DFT results

Task: estimate the DFT (r2SCAN) result for Ba2H3Br (P-3m1).
Answer: Bader partial charge averaged over Ba sites 1.46 e, Bader partial charge averaged over H sites -0.70 e and Bader partial charge averaged over Br sites -0.81 e